Computed values

Within rev-vdW-DF2//r²SCAN+rVV10, the reaction [C2H5S]* + MoCl5 → Cl* + [C2H5S]MoCl4* at a full inhibitor layer of diethyl disulfide (bound by Et2S2 → 2 C2H5S*; 2.8 per nm²), less one molecule per cell, on TiN (100), bare (surface cell area 1.78 nm²) (remark: not checked against measurements) is found to have an energy of the separated products relative to the separated reactants of -0.65 eV.
The reaction HfCl4 → HfCl3* + Cl* at a full inhibitor layer of phenylphosphonic acid (bound by PhPO3H2 + OH* → PC6H5O3* + H* + H2O; 3.3 per nm²), less one molecule per cell, on amorphous HfO2 with 6.7 OH per nm² (1.19 nm² cell) was studied in r²SCAN+rVV10 (remark: not checked against measurements; in the adsorbed product the ligand only bridges to the surface; one patch of a glass that a learned potential made), where its reaction energy before product desorption, relative to the separated reactants equals -1.07 eV.